Computed values

Crystal & Case & Theory & Remark & Initial-state Zn 1s core-level binding energy shift relative to the Zn average in the defect-free film [eV] & Change in the atom's initial-state Zn 1s binding energy on introducing the defect [eV] \\
\hline
amorphous InGaZnO$_{4}$ & Zn atom (bonded to 4 O; 3.94 Å from the defect) at an O vacancy holding one H (charge +1; as H on metal; the missing O was bonded to 1 In and 3 Zn; nearest metals Zn at 1.8 Å, Zn at 2.0 Å, In at 2.2 Å, Zn at 2.6 Å and Ga at 3.3 Å) & r²SCAN & not checked against measurements; a learned potential made the glass; without the cell's charged background, about 0.2 eV higher per unit of positive charge; with the core hole its sign may differ & 0.17 & 0.10 \\